Within r²SCAN+rVV10, the 197Au Mössbauer spectrum of orthorhombic AuN2Sr4 (Cmcm) is found to have a quadrupole splitting (Au) of 1.65 mm/s, a field gradient Vzz (Au) of 14.1 ×10²¹ V/m² and a field gradient's asymmetry (Au) of 0.80.

The 193Ir Mössbauer spectrum of rhombohedral IrO3Sr (R-3c) was studied in r2SCAN, where its quadrupole splitting (Ir) equals 1.07 mm/s, its field gradient Vzz (Ir) equals 6.93 ×10²¹ V/m² and its field gradient's asymmetry (Ir) equals 0.00.

Within r2SCAN, the 197Au Mössbauer spectrum of monoclinic Au2GaInO6 (C2/c) is found to have a quadrupole splitting (Au) of 1.04 mm/s, a field gradient Vzz (Au) of 9.35 ×10²¹ V/m² and a field gradient's asymmetry (Au) of 0.52.

Within r2SCAN, the 197Au Mössbauer spectrum of monoclinic AsAuSc4Te2 (P2/m) is found to have a quadrupole splitting (Au) of -2.87 mm/s, a field gradient Vzz (Au) of -27.0 ×10²¹ V/m² and a field gradient's asymmetry (Au) of 0.00.

The 193Ir Mössbauer spectrum of monoclinic BIr2La2Si2 (C2/m) was studied in r2SCAN, where its quadrupole splitting (Ir) equals -1.11 mm/s, its field gradient Vzz (Ir) equals -6.28 ×10²¹ V/m² and its field gradient's asymmetry (Ir) equals 0.97.

The 197Au Mössbauer spectrum of monoclinic AuRb3Te (P21/m) was studied in r²SCAN+rVV10, where its quadrupole splitting (Au) equals -2.85 mm/s, its field gradient Vzz (Au) equals -24.3 ×10²¹ V/m² and its field gradient's asymmetry (Au) equals 0.83.

Within r2SCAN, the 193Ir Mössbauer spectrum of orthorhombic GaIr2Sr2Zn (Ibam) is found to have a quadrupole splitting (Ir) of 0.31 mm/s, a field gradient Vzz (Ir) of 1.76 ×10²¹ V/m² and a field gradient's asymmetry (Ir) of 0.96.

The 197Au Mössbauer spectrum of Pd3AuZn6 (P21/m) was studied in r2SCAN, where its quadrupole splitting (Au) equals -0.62 mm/s, its field gradient Vzz (Au) equals -5.85 ×10²¹ V/m² and its field gradient's asymmetry (Au) equals 0.07.

Within r2SCAN, the 193Ir Mössbauer spectrum of hexagonal BaIr3Sn2 (P6/mmm) is found to have a quadrupole splitting (Ir) of 0.70 mm/s, a field gradient Vzz (Ir) of 4.56 ×10²¹ V/m² and a field gradient's asymmetry (Ir) of 0.04.

The 197Au Mössbauer spectrum of orthorhombic AuGe3Te4 (Amm2) was studied in r²SCAN+rVV10, where its quadrupole splitting (Au) equals 0.27 mm/s, its field gradient Vzz (Au) equals 2.46 ×10²¹ V/m² and its field gradient's asymmetry (Au) equals 0.33.

The 193Ir Mössbauer spectrum of hexagonal Ba3IrO9RuYb (P63mc) was studied in r2SCAN, where its quadrupole splitting (Ir) equals 5.55 mm/s, its field gradient Vzz (Ir) equals 35.8 ×10²¹ V/m² and its field gradient's asymmetry (Ir) equals 0.17.

Within r²SCAN+rVV10, the 197Au Mössbauer spectrum of hexagonal Au2BiLa (P63/mmc) is found to have a quadrupole splitting (Au) of -0.98 mm/s, a field gradient Vzz (Au) of -9.22 ×10²¹ V/m² and a field gradient's asymmetry (Au) of 0.00.